DFT results

crystal & space group & system & functional & remark & result & experiment \\
\hline
TiPtS4 & P2/m & - & PBE+D3(BJ) & - & density 5.649 g cm⁻³; avg. NN distance rNN 2.406 Å; a 5.447 Å; unit-cell parameter b 3.477 Å; c-axis lattice parameter 5.765 Å; conventional-cell β 91.81 degrees & - \\
Al3PAsSb & Cm & - & PET-OMat-S (machine-learned potential) & - & bulk elastic modulus 63 GPa & - \\
Ti2TaNi2Al11 & P4mm & +3% biaxial strain parallel to (100) & EAM (force field) & - & volume per atom 16.3 Å³/atom & - \\
PdNi3GeSi3 & Pm & (100) plane strained biaxially by -2.25%, remaining dimensions unchanged & GGA-PBEsol & - & near-Fermi-level density of states (DOS, window half-width ≈ 0.2 eV) 0.257 states/eV per atom; energy relative to the unstrained structure 16.78 meV per atom; mean in-plane stress (negative in compression) -9.697 GPa & - \\
Re2Se3S & - & sheet, -1.5% biaxial strain in its plane & GGA-PBE & doubtful & ionization potential 5.11 eV & - \\
HfZrWMo3 & R3m & +3% biaxial strain in the (0001) plane, other dimensions held & r²SCAN & - & calculated bandgap 0.00 eV & - \\
Mg4As2S & P3m1 & P3m1 atomic arrangement with 50% mixed pairs & GGA-PBEsol & - & volume per atom 26.8 Å³/atom & - \\
h-BN & P63/mmc & +3.38% shear strain between [1-100] and [11-20] & rev-vdW-DF2 & - & energy relative to the unstrained structure 10.88 meV per atom; shear stress component 11.56 GPa & - \\
ZrSn2PtSe8 & - & two-dimensional crystal, biaxially strained in plane by +0.75% & GGA-PBEsol & - & avg. NN distance rNN 2.592 Å; height difference Δz between the highest and lowest atoms 3.202 Å; shortest Sn–neighbor distance in the first coordination shell 2.697 Å; longest center-to-vertex distance in the Sn coordination polyhedron 2.710 Å & - \\
Ga3AsSb2 & Imm2 & +0.5% strain applied along the [010] axis & GGA-PBEsol & - & volume per atom 26.7 Å³/atom & - \\
Pd2Ni2PtSi3 & Pm & - & GGA-PBE & - & mean bond length between the Pt site and its 8 nearest neighbours 2.633 Å & - \\
GeSi5 & P2/m & - & PW91 & doubtful: it includes the strain energy of another functional's geometry & E_f 0.01 eV per atom & - \\
2H-gallium monophosphide & - & - & GGA-PBEsol & - & bulk elastic modulus 87 GPa & GaP (F-43m): bulk modulus 88 GPa (293 K) \\
Ni3Cu & Cmmm & - & EAM (force field) & - & ΔE (vs. R-3m phase) 57.33 meV per atom & - \\
In4TeSeS2 & - & two-dimensional crystal, ΔL/L0 = +2% along the in-plane direction orthogonal to a shortest lattice vector, other dimensions clamped & HSE06@PBE & - & calculated bandgap 1.98 eV & - \\
TiWCN & R3m & at a pressure of 3 GPa & MS2 & - & calculated bandgap 0.00 eV & - \\